| formula | symmetry | case | functional | γ_surf [J/m²] |
|---|---|---|---|---|
| Br3HgRb (110) surface | C2/m, no. 12 | 8.3 Å film | r2SCAN | 0.1 |